Calculated properties

B2GP-PLYP-D3(BJ)//ωB97X-D3(BJ) gives vapor-phase Mo(CO)(PF₃) splitting into neutral Mo(CO) and PF₃ fragments (remark: not checked against measurements; a ground state's spin is unsure) a bond dissociation energy at 0 K of 1.95 eV. r²SCAN-D4//ωB97X-D3(BJ) predicts that vapor-phase Fe(CO)(NO) splitting into neutral Fe(NO) and CO fragments (remark: not checked against measurements; a ground state's spin is unsure) has a bond dissociation energy at 0 K of 2.03 eV. r²SCAN-D4//ωB97X-D3(BJ) gives the gas-phase dissociation AlCl3(CO) → AlCl3 + CO (remark: not checked against measurements) a bond dissociation energy at 0 K of 0.57 eV. CCSD(T)//ωB97X-D3(BJ) predicts that the splitting of BiI(g) into atomic bismuth and atomic iodine (remark: not checked against measurements) has a bond dissociation energy at 0 K of 1.93 eV. PBE0-D3(BJ)//ωB97X-D3(BJ) gives the gas-phase dissociation TaMeCl2 → TaMeCl + Cl (remark: not checked against measurements; a ground state's spin is unsure) a bond dissociation energy at 0 K of 5.08 eV. r²SCAN-D4//ωB97X-D3(BJ) predicts that gas-phase InBr₃(C₂H₄) fragmenting into InBr₂(C₂H₄) and atomic bromine (remark: not checked against measurements) has a bond dissociation energy at 0 K of 3.28 eV. ωB97M-V//ωB97X-D3(BJ) predicts that the gas-phase dissociation MoMeCl2 → MoCl2 + CH3 (remark: not checked against measurements) has a bond dissociation energy at 0 K of 2.46 eV. PBE0-D3(BJ)//ωB97X-D3(BJ) gives gas-phase SnF₃(NH₂) fragmenting into SnF₂(NH₂) and atomic fluorine (remark: not checked against measurements) a bond dissociation energy at 0 K of 4.46 eV. CCSD(T)//ωB97X-D3(BJ) predicts that gas-phase ZrCl₃I fragmenting into ZrCl₂I and atomic chlorine (remark: not checked against measurements) has a bond dissociation energy at 0 K of 4.88 eV. r²SCAN-D4//ωB97X-D3(BJ) predicts that the gas-phase dissociation TaCl4(acac) → TaCl4 + acac (acac: acetylacetonato) (remark: not checked against measurements) has a bond dissociation energy at 0 K of 4.40 eV. ωB97M-V//ωB97X-D3(BJ) gives the gas-phase dissociation AlMe2F → AlMeF + CH3 (remark: not checked against measurements) a bond dissociation energy at 0 K of 3.65 eV. PBE0-D3(BJ)//ωB97X-D3(BJ) predicts that gas-phase BF₂(NH₂) fragmenting into BF(NH₂) and atomic fluorine (remark: not checked against measurements) has a bond dissociation energy at 0 K of 7.10 eV. ωB97M-V//ωB97X-D3(BJ) predicts that the splitting of AgCl(g) into atomic silver and atomic chlorine (remark: not checked against measurements) has a bond dissociation energy at 0 K of 3.32 eV. B2GP-PLYP-D3(BJ)//ωB97X-D3(BJ) predicts that the gas-phase dissociation BMe(NEt2) → B(NEt2) + CH3 (remark: not checked against measurements) has a bond dissociation energy at 0 K of 2.92 eV. B2GP-PLYP-D3(BJ)//ωB97X-D3(BJ) predicts that the gas-phase dissociation SiH2(py) → SiH2 + pyridine (py: pyridine) (remark: not checked against measurements) has a bond dissociation energy at 0 K of 1.32 eV. CCSD(T)//ωB97X-D3(BJ) gives the splitting of YO(g) into atomic yttrium and atomic oxygen (remark: not checked against measurements; an atom's spin-orbit lowering may be too small) a bond dissociation energy at 0 K of 7.15 eV.